Simulation summary

- Sr2CuO2(CO3) (#113): a test of r2SCAN's magnetic order (no splitting calculated) average altermagnetic spin splitting (HSE06) 0.000 eV
- BiCoO(AsO4) (#2): a test of r2SCAN+U's magnetic order (no splitting calculated) average altermagnetic spin splitting (HSE06) 0.000 eV
- NiFeO(PO4) (C2/c): a study of an altermagnet's splitting in HSE06 (with r2SCAN's k-mesh correction) average altermagnetic spin splitting (HSE06) 0.104 eV
- Mn2VS3 (#193): a study of an altermagnet's splitting in HSE06 (with r2SCAN+rVV10's k-mesh correction) average altermagnetic spin splitting (HSE06) 0.036 eV
- KOs2O5F (#109): a study of an altermagnet's splitting in HSE06 (with r2SCAN+rVV10's k-mesh correction) average altermagnetic spin splitting (HSE06) 0.082 eV
- MgFeO(AsO4) (#15): a test of r2SCAN's magnetic order (no splitting calculated) average altermagnetic spin splitting (HSE06) 0.000 eV
- NaFeO2 (#46): HSE06 hybrid DFT average altermagnetic spin splitting (HSE06) 0.053 eV
- Ba2CoUO6 (Fm-3m): a test of r2SCAN+U's magnetic order (no splitting calculated) average altermagnetic spin splitting (HSE06) 0.000 eV